First-principles data

Nb$_3$N in #62, (031) slab
functional: DFT-LDA
surface energy: 2.78 J/m²